Within HSE, In6Ga6As2PSb9 in P1 (remark: doubtful: it includes the strain energy of another functional's geometry) is found to have an alloy formation enthalpy from the Cm parent compounds In$_2$Ga$_2$AsSb$_3$ and In$_2$Ga$_2$PSb$_3$ of -0.066 meV atom⁻¹.